When an O atom (neighbours Ga at 1.86 Å (which has 4 O), Zn at 2.02 Å (4 O), In at 2.19 Å (5 O), In at 2.26 Å (6 O); 2.57 Å from the defect) at an O vacancy (charge 0; the missing O was bonded to 2 In, 1 Ga and 1 Zn; nearest metals In at 2.1 Å, Zn at 2.2 Å, In at 2.3 Å, Ga at 2.4 Å and Zn at 3.3 Å) in amorphous-phase InGaZnO$_{4}$ is calculated with r2SCAN with half a core hole (remark: such values missed their lab check; a learned potential made the glass), the O K-edge onset energy relative to that of the same atom in the defect-free cell is -0.29 eV and the O K-edge XAS centroid shift vs. the same atom in the defect-free structure is -0.13 eV.